Computed values

AgAuS (Ima2, #46), ordered, space group P1, 50% unlike pairs
functional: PET-OMat-S+D3(BJ) (machine-learned potential)
remark: doubtful: the cells may differ in a second way, such as a distortion that only some of them made, so their differences needn't come from the stated change
energy relative to the P21/m order: 18.25 meV/atom

Mo<sub>2</sub>SSe<sub>3</sub> (Cm, #8)
functional: HSE06+D3
energy relative to the P21/m order: 4.137 meV/atom

TeAsI (Cm, #8), ordered, space group Pm, 50% unlike pairs
functional: r²SCAN+D3(BJ)
energy relative to the P21/m order: 2.077 meV/atom

ZrSeTe (Cm, #8)
functional: r²SCAN+D3(BJ)
energy relative to the P21/m order: -4.262 meV/atom

SbSeCl (Cm, #8)
functional: SG4
remark: doubtful: it includes the strain energy of another functional's geometry
energy relative to the P21/m order: -0.485 meV/atom